DFT results

compound & space group & system & theory & remark & result & expt. \\
\hline
PtFe$_8$ & I4/mmm, no. 139 & - & r²SCAN & - & magnetization M 2.45 μB/atom & - \\
Cd5SSe4 & I-4m2 & - & Stillinger-Weber (force field) & - & average volume per atom 27.1 Å³ per atom & - \\
Ni$_3$CoNb$_2$ & P6$_3$/mmc, no. 194 & - & r²SCAN & doubtful & average volume per atom 12.8 Å³ per atom & - \\
zinc-blende BeS & - & Sb$_{Be}$, 1 in 16 & WC & - & theoretical largest gap near E$_F$ 1.599 eV; theoretical energy separation between the highest filled and lowest empty states 0.000 eV & undoped BeS (F-43m): band gap 5.5 eV \\
HfTi5CuTe2 & Amm2 & - & r²SCAN & - & mean nearest-neighbour (NN) distance of titanium for a coordination number of 11 2.972 angstrom & - \\
Na16Ba6N & Im-3m & neutral Na vacancy (8-fold site), 46-atom cell, from the pure elements & r²SCAN & - & formation enthalpy 0.45 eV & - \\
Sr2HfTiO6 & I4/m & - & SevenNet-0 (machine-learned potential) & - & average volume per atom 13.1 Å³ per atom & - \\
samarium nickel germanide (SmNi2Ge2) & I4/mmm & - & GGA-PBEsol & - & magnetization M 1.16 μB/atom & - \\